First-principles data

formula; space group; theory; remark; energy of formation [eV per atom]
NaLaTi2O6; P4/mmm, No. 123; SCAN; doubtful: it includes the strain energy of another functional's geometry; -3.41